Simulation summary

r²SCAN run on cubic KTaO₃ in Pm-3m, No. 221, cubic perovskite, ideal tensile test along [100], cell free to relax under zero stress in the other components (remark: past the first instability in r2SCAN) finished: dilatation at 15% applied strain in tension = 11.1 %, dilatation at 17.5% applied strain in tension = 13.1 %, dilatation at 20% applied strain in tension = 15.0 %, dilatation at 22.5% applied strain in tension = 17.1 %, dilatation at 25% applied strain in tension = 19.1 %, dilatation at 27.5% applied strain in tension = 21.2 %
r²SCAN run on orthorhombic ZrSi₂ in Cmcm, No. 63, C49 structure, axes c < a < b, in tension along [001], other stresses relaxed (remark: past the first instability in r2SCAN) finished: dilatation at 25% applied strain in tension = 13.2 %, dilatation at 27.5% applied strain in tension = 13.7 %
r²SCAN run on cubic Al₃Sc in Pm-3m, No. 221, L12 structure, confined uniaxial strain perpendicular to (100), laterally clamped cell (remark: past the first instability in r2SCAN) finished: dilatation at 33% applied strain in tension = 33.0 %, dilatation at 36% applied strain in tension = 36.0 %
r²SCAN run on NbN in Fm-3m, under a constant hydrostatic tension of 2 GPa, in tension along [111], other stresses relaxed, stress and strain counted from the hydrostatic state (remark: in r2SCAN the structure is unstable, or nearly so, even before it's strained) finished: dilatation at 60% applied strain in tension = 32.1 %
r²SCAN run on cubic CdTe in F-43m, No. 216, under uniaxial strain perpendicular to (100), in-plane lattice parameters fixed (remark: past the first instability in r2SCAN) finished: dilatation at 45% applied strain in tension = 45.0 %, dilatation at 48% applied strain in tension = 48.0 %, dilatation at 51% applied strain in tension = 51.0 %, dilatation at 54% applied strain in tension = 54.0 %, dilatation at 57% applied strain in tension = 57.0 %
r²SCAN run on ZnS in P63mc, wurtzite structure, in shear on (0001) along [1-100], other stresses relaxed finished: shear-induced dilatation at 21% shear strain = -1.4 %, shear-induced dilatation at 24.5% shear strain = -2.0 %, shear-induced dilatation at 28% shear strain = -2.7 %, shear-induced dilatation at 30.2% shear strain = -3.1 %, shear-induced dilatation at 31.5% shear strain = -3.4 %, shear-induced dilatation at 33.2% shear strain = -3.8 %
r²SCAN run on cubic ScN in Fm-3m, No. 225, (111)[11-2] shear loading, all other σij = 0 finished: shear-induced dilatation at 1.4% shear strain = 0.0 %, shear-induced dilatation at 3.5% shear strain = 0.1 %, shear-induced dilatation at 7% shear strain = 0.6 %
r²SCAN run on tetragonal TiAl in P4/mmm, No. 123, L1₀, constrained uniaxial strain normal to (001), lateral strains zero (remark: run without spin, though a magnetic state lies lower at the highest stress; past the first instability in r2SCAN) finished: dilatation at 24% applied strain in tension = 24.0 %, dilatation at 27% applied strain in tension = 27.0 %, dilatation at 30% applied strain in tension = 30.0 %, dilatation at 33% applied strain in tension = 33.0 %, dilatation at 36% applied strain in tension = 36.0 %, dilatation at 39% applied strain in tension = 39.0 %
r²SCAN run on W in Im-3m, No. 229, ordered alloy with sulfur at a site fraction x = 1/16 on the tungsten sublattice, P4mm W₁₅S cell, zero net charge, [100] tensile loading, transverse and shear stresses relaxed (remark: the cell distorts with no load, and only one orientation of that was followed) finished: dilatation at 11.2% applied strain in tension = 4.6 %, dilatation at 12.5% applied strain in tension = 4.9 %, dilatation at 15% applied strain in tension = 5.5 %, dilatation at 17.5% applied strain in tension = 6.2 %, dilatation at 20% applied strain in tension = 6.8 %
r²SCAN run on Ge in Fd-3m, No. 227, ordered alloy with indium at a site fraction x = 1/16 on the germanium sublattice, neutral Ge₁₅In supercell, space group F-43m, (111)[11-2] shear, all other stress components relaxed finished: shear-induced dilatation at 21% shear strain = -0.6 %, shear-induced dilatation at 24.5% shear strain = -1.1 %, shear-induced dilatation at 25.9% shear strain = -1.3 %, shear-induced dilatation at 28% shear strain = -1.6 %, shear-induced dilatation at 31.5% shear strain = -2.2 %, shear-induced dilatation at 35% shear strain = -3.0 %
r²SCAN run on cubic Nb in Im-3m, No. 229, stretched along [111], otherwise unconstrained finished: dilatation at 25% applied strain in tension = 8.5 %, dilatation at 27.5% applied strain in tension = 9.7 %
r²SCAN run on tetragonal BaTiO₃ in P4mm, No. 99, tetragonal perovskite phase, stretched along [111] under uniaxial stress (remark: in r2SCAN the structure is unstable, or nearly so, even before it's strained) finished: dilatation at 8.1% applied strain in tension = 7.0 %
GGA-PBEsol run on cubic Fe in Im-3m, No. 229, stretched along [110], otherwise unconstrained (remark: past the first instability in PBEsol) finished: dilatation at 30% applied strain in tension = 20.9 %, dilatation at 32.5% applied strain in tension = 22.9 %, dilatation at 35% applied strain in tension = 24.9 %, dilatation at 37.5% applied strain in tension = 27.0 %, dilatation at 40% applied strain in tension = 29.0 %
r²SCAN run on CuBe in Pm-3m, in tension along [111], other stresses relaxed finished: dilatation at 1% applied strain in tension = 0.7 %, dilatation at 2.5% applied strain in tension = 1.7 %, dilatation at 5% applied strain in tension = 3.3 %, dilatation at 7.5% applied strain in tension = 4.9 %, dilatation at 10% applied strain in tension = 6.3 %